## CaGeSe2 (Pm)
r2SCAN results
atomic volume: 25.4 Å3/atom

## Y₃BiS₆ (No. 11)
r2SCAN results
atomic volume: 24.0 Å3/atom